BaCu2GeS4 [I-42m, #121] by r²SCAN + spin-orbit coupling → bandgap (r2SCAN, SOC included) 1.11 eV [measured: BaCu2GeS4 (trigonal): band gap = 2.47 eV]
AlPSe2S2 [P222] by r²SCAN + spin-orbit coupling → bandgap (r2SCAN, SOC included) 1.85 eV
C3H4N9O3Rb [P-1, #2] by r²SCAN + spin-orbit coupling → bandgap (r2SCAN, SOC included) 2.60 eV
rubidium telluride (Rb2Te2) [P-62m, #189] by r²SCAN + spin-orbit coupling → bandgap (r2SCAN, SOC included) 0.50 eV
KSe2Br4 [P1] by r²SCAN + spin-orbit coupling → bandgap (r2SCAN, SOC included) 1.83 eV
AuPSe [Pca21, #29] by r²SCAN + spin-orbit coupling → bandgap (r2SCAN, SOC included) 0.39 eV
Na2H2Se [C2/c, #15] by r²SCAN + spin-orbit coupling → bandgap (r2SCAN, SOC included) 3.75 eV
ordered K0.5Li0.5BeAs [P-3m1, #164] by r²SCAN + spin-orbit coupling → bandgap (r2SCAN, SOC included) 1.52 eV
lanthanum copper selenide (LaCuSe2) [P2/m, #10] by r²SCAN + spin-orbit coupling → bandgap (r2SCAN, SOC included) 1.30 eV
C8H7NO6 [P21/m, #11] by r²SCAN + spin-orbit coupling → bandgap (r2SCAN, SOC included) 3.00 eV
Ag2TeSe2S [Cc] by r²SCAN + spin-orbit coupling → bandgap (r2SCAN, SOC included) 0.72 eV
magnesium iridium hydride (Mg2IrH5) [I4mm, #107] by r²SCAN + spin-orbit coupling → bandgap (r2SCAN, SOC included) 0.81 eV
rubidium lead indium oxide (Rb3PbIn3O8) [R-3m, #166] by r²SCAN + spin-orbit coupling → bandgap (r2SCAN, SOC included) 2.17 eV
CuAsS2 [Pna21, #33] by r²SCAN + spin-orbit coupling → bandgap (r2SCAN, SOC included) 0.47 eV
RbLiHfF6 [P-31c] by r²SCAN + spin-orbit coupling → bandgap (r2SCAN, SOC included) 8.21 eV
ordered Sr0.875Ca0.125TiO3 [Pm-3m, #221] by r²SCAN + spin-orbit coupling → bandgap (r2SCAN, SOC included) 2.25 eV